Computed values

crystal  space group  system  theory  remark  result
Fe13Ti7O30  P1, No. 1  -  HSE06  -  calculated least direct gap 1.26 eV
K3ScNp2O9  P-3m1, No. 164  -  r2SCAN  -  calculated least direct gap 1.99 eV; calculated band gap with spin-orbit coupling 1.69 eV
strontium chlorate  Fdd2, No. 43  -  r2SCAN  -  distance to the next valence band 0.00 eV
Cs2ThPuS4  P2/m, No. 10  -  r2SCAN+rVV10  -  net magnetic moment 0.00 μB per atom
NiRhZnIn  F-43m, No. 216  -  r2SCAN  -  states at the Fermi level 0.51 per eV per atom
C12H8MoN2O4Zn  P21/m  -  r2SCAN+rVV10  -  nearest neighbours (H–C) 1.08 Å; nearest neighbours (N–C) 1.32 Å; nearest neighbours (C–C) 1.36 Å; nearest neighbours (Mo–O) 1.73 Å; nearest neighbours (Zn–O) 1.98 Å
SrCaPd4Sn2  P-6m2  -  r2SCAN  metallic, and in good metals electrons carry most of the heat  bulk over shear modulus 1.71; longitudinal sound speed 3.50 km/s; transverse sound speed 2.00 km/s; mean sound speed 2.23 km/s; Debye temperature 236 K; minimum lattice thermal conductivity 0.53 W/(m K)
La2Zn4Ga3Ge  P-4m2, No. 115  -  r2SCAN  -  plasma frequency 3.98 eV; rms Fermi velocity 6.33 ×10⁵ m/s; resistivity times mean free path 21.4 ×10⁻¹⁶ Ω m²; lowest plasma frequency 3.27 eV; highest plasma frequency 4.30 eV; resistivity times mean free path along best axis 19.3 ×10⁻¹⁶ Ω m²
NiMn3Cr8S16  R3m, No. 160  -  r2SCAN  -  electrons per atom (filled shells, S 3p) 4.8; band centre from the valence band top (filled shells, S 3p) -3.35 eV
Ag2PdPt3S8  P2/m, No. 10  -  r2SCAN  -  nearest neighbours (Pt–S) 2.33 Å; nearest neighbours (Pd–S) 2.40 Å; nearest neighbours (Ag–S) 2.50 Å
C12H10CuN2O6  Cc, No. 9  -  r2SCAN+rVV10  -  formation energy -0.41 eV per atom
YAu3  Pm-3n, No. 223  -  r2SCAN  -  reflectance (450 nm) 53 %; reflectance (550 nm) 53 %; reflectance (633 nm) 55 %; reflectance (650 nm) 55 %
La4SiO8  Pnma, No. 62  -  r2SCAN shifted to the HSE06 gap  -  refractive index at long wavelengths 1.92; electronic permittivity 3.69; refractive index at 589 nm 1.95; birefringence at long wavelengths 0.028; birefringence at 589 nm 0.030; Abbe number 45
Mg5InSn6  Immm, No. 71  119Sn nuclear gamma resonance (NGR) spectrum  r2SCAN  -  mean isomer shift against CaSnO3 or SnO2 2.53 mm/s
MgFe2P2  I4/mmm, No. 139  -  r2SCAN  -  absorption of a small sphere in water (400 to 700 nm) 15 μm²/μm³; absorption of a small sphere in water (700 to 1350 nm) 5.7 μm²/μm³
Na3Cd2UO6  C2/m, No. 12  -  r2SCAN+U  -  magnetisation 0.073 T